Formula  Space group  System  Theory  Remark  Isotropic ²⁰⁹Bi hyperfine coupling a [MHz]  Axial ²⁰⁹Bi hyperfine coupling b (A∥ = a + 2b) [MHz]
diamond-cubic Ge  Fd-3m  Bi on Ge's site next to C on Ge's site, at the measured lattice, charge 0, spin 1/2, about C3v symmetry, nucleus: Bi with 1 C at 2.56 Å and 3 Ge at 2.71 to 2.72 Å, part of the defect, 2.56 Å from the atom with the most spin  HSE06  the isotropic part lacks core polarization  7680  -8.06